First-principles data

PET-MAD-S 1.6+D3(BJ) (machine-learned potential) predicts that Janus SnSSe has a lowest Γ-point phonon frequency excluding acoustic modes (imaginary reported as negative) of 141.4 cm⁻¹.
DFT (LDA) predicts that MoSSe (P63mc) has a volume per atom of 18 Å³/atom.